Simulation summary

Compound  Case  Theory  Remark  Result
clean TiN (100) facet  reaction C5H13O2Si* + H2O → C5H14O3Si + H* at a full inhibitor layer of trimethoxy(propyl)silane (bound by Si(nPr)(OMe)3 → SiC5H13O2* + CH3O*; 1.7 per nm²), supercell area of 1.78 nm²  optB88-vdW//r²SCAN+rVV10  r2SCAN+rVV10 missed its lab check on layers' densities and losses; its electronic state is in doubt; other bonds change too  reaction energy (from the separated reactants to the adsorbed products) 0.05 eV; desorption energy of the gaseous product 1.31 eV
wz-CoO(0001) with 5.7 bridging OH nm⁻², as a model of the native oxide on cobalt  reaction O-H* + Hf(NMe2)4 → O-Hf(NMe2)3* + HNMe2 (Hf(NMe2)4 = tetrakis(dimethylamido)hafnium) at a full inhibitor layer of (dimethylamino)trimethylsilane (bound by SiMe3(NMe2) + H* → SiC3H9* + C2H7N; 2.8 per nm²), supercell area of 1.40 nm²  HSE06-D3(BJ)//r²SCAN+rVV10  not checked against measurements; a product has no bond to the surface, and might desorb; a surface atom is drawn up, over an unknown barrier  reaction energy (from the separated reactants to the separated products) 1.67 eV
amorphous HfO₂ surface with an OH density of 6.7 nm⁻²  reaction [CH3S]* + HfCl4 → Cl* + [CH3S]HfCl3 at a full inhibitor layer of methanethiol (bound by MeSH + OH* → CH3S* + H2O; 3.3 per nm²), supercell area of 1.19 nm²  rev-vdW-DF2//r²SCAN+rVV10  not checked against measurements; one patch of a glass that a learned potential made  reaction energy (from the separated reactants to the separated products) 0.08 eV
methylated amorphous SiO2 (a model of SiOCH), with 2.8 Si-CH3 and 1.4 OH per nm², carrying the product of Mo(CO)6 → Mo(CO)5* + CO  reaction Mo(CO)5* + H2 → Mo(CO)4(H2)* + CO, supercell area of 1.45 nm²  ωB97M-V//r²SCAN+rVV10  not checked against measurements; one patch of a glass that a learned potential made; the slab may have a lower form  reaction energy (from the separated reactants to the adsorbed products) 0.71 eV; reaction energy (from the separated reactants to the separated products) 0.92 eV; desorption energy of the gaseous product 0.21 eV
bare Cu(111)  reaction MoO2(acac)2 → MoO(acac)2* + O* (MoO2(acac)2 = bis(acetylacetonato)dioxomolybdenum), 1.48 nm² cell  RPBE//r²SCAN+rVV10  not checked against measurements  reaction energy (from the separated reactants to the adsorbed products) 2.26 eV
clean W(110)  reaction Mo(CO)6 → Mo(CO)5* + CO* at a full inhibitor layer of trimethoxy(phenyl)silane (bound by SiPh(OMe)3 → SiC9H13O3* + ½ H2; 1.3 per nm²), less one molecule per cell,, supercell area of 1.48 nm²  r²SCAN+rVV10  not checked against measurements  reaction energy (from the separated reactants to the adsorbed products) -5.72 eV
clean Mo(110)  reaction [O]* + Mo(CO)6 → [O]Mo(CO)5* + CO at a full inhibitor layer of acetic acid (bound by AcOH → C2H3O* + O* + ½ H2; 3.9 per nm²), supercell area of 1.54 nm²  rev-vdW-DF2//r²SCAN+rVV10  not checked against measurements  reaction energy (from the separated reactants to the adsorbed products) -0.36 eV; reaction energy (from the separated reactants to the separated products) 0.67 eV
Si(100)-(2×1):Cl with one Cl per dimer atom  reaction Mo(PhEt)2 → Mo(PhEt)* + PhEt (Mo(PhEt)2 = bis(ethylbenzene)molybdenum), supercell area of 1.18 nm²  optB88-vdW//r²SCAN+rVV10  not checked against measurements; a structure isn't fully relaxed  reaction energy (from the separated reactants to the separated products) 1.06 eV
clean c-TaN(100), distorted  reaction aniline → NHPh* + H* (by N-H scission, on the surface's metal atoms), supercell area of 1.54 nm²  RPBE//r²SCAN+rVV10  not checked against measurements; a structure isn't fully relaxed; its electronic state is in doubt; the ideal slab's distortion is peculiar to this cell  reaction energy (from the separated reactants to the adsorbed products) -0.75 eV
amorphous MoO3 with 4.1 OH per nm² (a model of molybdenum's native oxide)  reaction [C5H4N]H* + Ru(EtCp)2 → [C5H4N]Ru(EtCp)* + EtCpH (Ru(EtCp)2 = bis(ethylcyclopentadienyl)ruthenium) at a full inhibitor layer of pyridine (bound by pyridine → C5H4N* + H*; 2.0 per nm²), 1.46 nm² cell  rev-vdW-DF2//r²SCAN+rVV10  not checked against measurements; a structure isn't fully relaxed; one patch of a glass that a learned potential made  reaction energy (from the separated reactants to the adsorbed products) 0.50 eV
amorphous Al₂O₃ surface with an OH density of 7.2 nm⁻²  reaction [C6H6N]* + WOCl4 → Cl* + [C6H6N]WOCl3 at a full inhibitor layer of aniline (bound by aniline + OH* → C6H6N* + H2O; 4.5 per nm²), less one molecule per cell,, supercell area of 1.11 nm²  optB88-vdW//r²SCAN+rVV10  not checked against measurements; one patch of a glass that a learned potential made; the slab has a lower form  reaction energy (from the separated reactants to the separated products) -0.23 eV
H-terminated Si₀.₅Ge₀.₅(100)-(2×1) (one H per dimer atom)  reaction Si-H* + PH2(tBu) → Si-PH(tBu)* + H2 (PH2(tBu) = (tert-butyl)phosphine), supercell area of 1.22 nm²  r²SCAN+rVV10  not checked against measurements; one random arrangement of the alloy; the gaseous product is hardly bound there  reaction energy (from the separated reactants to the adsorbed products) -0.06 eV
O-MoOF₃*-bearing hydroxylated monoclinic ZrO₂(1̄11) (4.5 bridging OH per nm²), from O-H* + MoOF₄ → O-MoOF₃* + HF  reaction MoOF3* + H2 → MoHOF2* + HF, supercell area of 1.33 nm²  rev-vdW-DF2//r²SCAN+rVV10  not checked against measurements  reaction energy (from the separated reactants to the adsorbed products) 0.99 eV; reaction energy (from the separated reactants to the separated products) 1.40 eV; desorption energy of the gaseous product 0.41 eV
disordered RuO₂ layer on Ru(0001), with 3.8 OH per nm² (a model of ruthenium's native oxide)  reaction [C5H5N]* + Ru(tmm)(CO)3 → [C5H5N]Ru(tmm)(CO)2* + CO (Ru(tmm)(CO)3 = tricarbonyl(trimethylenemethane)ruthenium) at a full inhibitor layer of pyridine (bound by pyridine → pyridine*; 1.9 per nm²), less one molecule per cell,, supercell area of 1.57 nm²  optB88-vdW//r²SCAN+rVV10  not checked against measurements; a product has no bond to the surface, and might desorb; its electronic state is in doubt; one patch of a glass that a learned potential made; other bonds change too  reaction energy (from the separated reactants to the adsorbed products) 0.03 eV; reaction energy (from the separated reactants to the separated products) 1.03 eV
clean Co(0001)  reaction [C2H5O]* + MoCl5 → Cl* + [C2H5O]MoCl4* at a full inhibitor layer of ethanol (bound by EtOH → C2H5O* + ½ H2; 5.4 per nm²), less one molecule per cell,, supercell area of 1.47 nm²  optB88-vdW//r²SCAN+rVV10  not checked against measurements; the reference layer relaxed to a lower form  reaction energy (from the separated reactants to the adsorbed products) -3.52 eV; reaction energy (from the separated reactants to the separated products) -0.59 eV
clean Ir(111)  reaction Ru(EtCp)2 → Ru(EtCp)* + EtCp* (Ru(EtCp)2 = bis(ethylcyclopentadienyl)ruthenium), supercell area of 1.02 nm²  RPBE//r²SCAN+rVV10  not checked against measurements  reaction energy (from the separated reactants to the adsorbed products, with the surface annealed) -0.05 eV
clean Ru(0001)  reaction CCTBA → CCTBA* (between the inhibitors; CCTBA = dicobalt hexacarbonyl tert-butylacetylene) at a full inhibitor layer of (dimethylamino)trimethylsilane (bound by SiMe3(NMe2) → SiC5H14N* + ½ H2; 1.9 per nm²), supercell area of 1.57 nm²  r²SCAN+rVV10  not checked against measurements; other bonds change too; the inhibitors move aside, over an unknown barrier  reaction energy (from the separated reactants to the adsorbed products) -4.03 eV
β-Si₃N₄(0001) surface with 6.0 Cl atoms and 6.0 NH groups per nm²  reaction MoCl5 → MoCl4(Cl)* + Cl* (in which the surface's Si-Cl bond parts, with what it took from the surface in brackets), supercell area of 1.50 nm²  optB88-vdW//r²SCAN+rVV10  not checked against measurements  reaction energy (from the separated reactants to the adsorbed products) -0.47 eV
amorphous WO3 with 4.1 OH per nm² (a model of tungsten's native oxide)  reaction C4H10O3P* + H2O → BuPO3H2 + OH* at a full inhibitor layer of butylphosphonic acid (bound by BuPO3H2 + OH* → PC4H10O3* + H2O; 1.4 per nm²), 1.46 nm² cell  rev-vdW-DF2//r²SCAN+rVV10  r2SCAN+rVV10 missed its lab check on layers' densities and losses; one patch of a glass that a learned potential made  reaction energy (from the separated reactants to the adsorbed products) -0.05 eV; reaction energy (from the separated reactants to the separated products) 1.16 eV; desorption energy of the gaseous product 1.21 eV
clean Pt(111)  reaction C6H15O3Si* + H2 → Si(nPr)(OMe)3 + H* at a full inhibitor layer of trimethoxy(propyl)silane (bound by Si(nPr)(OMe)3 → SiC6H15O3* + ½ H2; 1.8 per nm²), supercell area of 1.67 nm²  RPBE//r²SCAN+rVV10  r2SCAN+rVV10 missed its lab check on layers' densities and losses  reaction energy (from the separated reactants to the adsorbed products) -0.99 eV; reaction energy (from the separated reactants to the separated products) -1.89 eV; desorption energy of the gaseous product -0.90 eV